Simulation summary

Crystal, Space group, Case, Theory, Ionization potential [eV]
trigonal platinum disulfide, "P-3m1, #164", "atomically thin sheet, N = 3 layers", PBE+D3(BJ), 5.40